Computed values

## a bilayer of α-In2Se3-type Al2Te3 (fourfold side up) on α-In2Se3-type Al2Te3 (fourfold side down) with its upper layer shifted 5/6 of the cell's long diagonal from AbBcA AbCcA stacking, sites lettered from the bottom, anions in capitals, AbBcA BcAaB is at 1/3
r2SCAN+rVV10 results
remark: not checked against measurements
E_rel (reference: AbBcA BcAaB stacking): 57.32 meV per unit cell
interlayer distance between facing atomic planes: 3.949 angstrom